Simulation summary

semi-Heusler MnCuSb by r2SCAN+SOC => anisotropy constant K 0.38 MJ/m³, magneto-crystalline anisotropy energy E_MCA 0.13 meV per magnetic atom
TaRuIrPt in Pmmm, 193Ir Mössbauer spectrum by r2SCAN => iridium quadrupole splitting Δ 0.98 mm/s, electric field gradient Vzz at Ir 6.17 ×10²¹ V/m², electric field gradient asymmetry η at the iridium nucleus 0.39
Hf2Bi in I4/mmm by r2SCAN => N(EF) including spin-orbit coupling 0.64 per eV per atom
PdCu5Au2 in I4/mmm by r2SCAN => electric field gradient Vzz at Au -10.2 ×10²¹ V/m², electric field gradient asymmetry η at the gold nucleus 0.57
CoIrGe in Pnma by r2SCAN => electric field gradient Vzz at Ir 7.57 ×10²¹ V/m², electric field gradient asymmetry η at the iridium nucleus 0.09
ScCrRh6 in P4/mmm by r2SCAN => Curie–Weiss temperature -41 K
Mn(CO3)(O2) in P1 by r2SCAN+U+rVV10 => formation energy from the elements -1.21 eV/atom
Mg3VIr4 in P4/mmm, 193Ir Mössbauer spectrum by r2SCAN => iridium quadrupole splitting Δ -0.60 mm/s, electric field gradient Vzz at Ir -3.48 ×10²¹ V/m², electric field gradient asymmetry η at the iridium nucleus 0.86